Calculated properties

SrSnS2 (strontium tin sulfide) [Cm, monoclinic]
functional: DFT-HSE06
theoretical minimum vertical band gap: 0.868 eV

V-Cu compound V3Cu2 [I4/mmm, tetragonal], (001) face, 6.9 Å film
functional: PET-OMat-S (machine-learned potential)
E_surf: 1.9 J m-2

Ag-Cu-Al compound Ag2CuAl2 [Imm2, orthorhombic]
functional: DFT-PBEsol
lowest zone-center optical phonon frequency (negative if imaginary): 91.87 cm^-1

SnZnS2 [P63mc], sheet, 2 layers
functional: MS0
remark: doubtful
vacuum work function: 3.3 eV

Ti-V-Co-Al compound TiVCoAl [F-43m, cubic], (110) face, 4.2 Å film
functional: PBEsol+SOC
vacuum work function: 4.2 eV

KAgF4 (potassium silver fluoride) [I4/mcm, tetragonal], neutral vacancy on the K sublattice, 24-atom cell, from the pure elements
functional: MACE-MPA-0 (machine-learned potential)
remark: doubtful
E_f: 6.0 eV

PdCoO2 delafossite, Ca substituting for Co, 1 in 7
functional: DFT-r2SCAN
remark: doubtful
near-Fermi-level density of states (DOS, window half-width ≈ 0.4 eV): 0.353 states/eV per atom

Zr-Ti-Ir compound Zr2Ti3Ir [R-3m, rhombohedral], Hf substituting for Ti, 1 in 12
functional: DFT-HSE06
substitution energy: 0.3 eV

SnTe3 (tin telluride) [P4/mmm, tetragonal]
functional: WC+SOC
theoretical E_g: 0.0 eV

AgCuAl4 [P3m1], (11-20) surface, 7.1 Å film
functional: DFT-r2SCAN
remark: doubtful
near-Fermi-level density of states (DOS, window half-width ≈ 0.2 eV): 0.332 states/eV per atom

NbRhSb (niobium rhodium antimonide) [F-43m, cubic], (110) face, 6.5 Å film
functional: DFT-HSE06
net magnetization: 0.1 μB/atom

TaMoS4 [P-6m2], As substituting for S (next to 3 Mo), 1 in 16
functional: rev-vdW-DF2
near-Fermi-level density of states (DOS, window half-width ≈ 0.4 eV): 0.519 states/eV per atom

Zr-Cu-In compound ZrCu9In2 [R-3m, rhombohedral], neutral vacancy on the In sublattice, 36-atom cell
functional: DFT-HSE06
near-Fermi-level density of states (DOS, window half-width ≈ 0.4 eV): 0.349 states/eV per atom

ScNb2B6 (scandium niobium boride) [P6/mmm, hexagonal], (10-10) face, 4.6 Å film
functional: r²SCAN+D3(BJ)
theoretical E_g: 0.0 eV

Heusler FeCo2Ga, Zn substituting for Fe, 1 in 8
functional: optB86b-vdW
near-Fermi-level density of states (DOS, window half-width ≈ 0.4 eV): 0.526 states/eV per atom
spin polarisation of the electronic states near the Fermi level: -6.49 %
net spin magnetic moment per cell: 34.08 μ_B
largest local spin magnetic moment μ_spin: 2.706 μ_B

Ta-Ru compound Ta2Ru [P4/mmm, tetragonal], (110) face, 4.5 Å film
functional: DFT-PBEsol
E_surf: 2.6 J m-2